DFT results

a-SiO2 slab with 4.1 surface OH per nm², reaction O-H* + HfCl4 → O-HfCl3* + HCl at a full inhibitor layer of methanesulfonic acid (bound by MeSO3H + OH* → CH3SO3* + H2O; 3.4 per nm²), surface cell area 1.45 nm², p = 10 Pa by transition-state theory on r2SCAN+rVV10 (remark: not checked against measurements; one patch of a glass that a learned potential made; the slab has a lower form; with estimated vibrations) -> lg(A/s⁻¹) for the forward reaction of the adsorbed reactant, T = 250 °C 13.8, log10 of the surface reaction rate constant relative to the adsorbed state, k in s⁻¹, T = 250 °C -2.4